Simulation summary

1. RbNaMg2Sb2 (No. 99): TPSS average electron effective mass 0.16 m_e
2. Ba5SrO2Se4 (C2/m): r2SCAN average electron effective mass 0.53 m_e
3. Cu2MgGeSe4 (No. 121): LAK average electron effective mass 0.14 m_e
4. ordered In0.6Al0.4P (No. 119): PBEsol average electron effective mass 0.15 m_e
5. Cd6Te5Se (No. 157): TM average electron effective mass 0.09 m_e
6. Al3As3Si3Se2S (No. 157): r²SCAN+D3(BJ) average electron effective mass 0.49 m_e
7. Cs2Na3LiP2 (No. 6): WC average electron effective mass 0.14 m_e
8. CsLi2Sb (No. 166): PBEsol average electron effective mass 0.22 m_e
9. Bi2CrAlO6 (No. 146): r²SCAN+rVV10 average electron effective mass 0.44 m_e
10. Mg3CdO2S2 (No. 5): LDA average electron effective mass 0.23 m_e
11. K2GaBiO4 (P2/m): r²SCAN+rVV10 average electron effective mass 0.61 m_e
12. CsBaBr3 (No. 62): r2SCAN average electron effective mass 0.38 m_e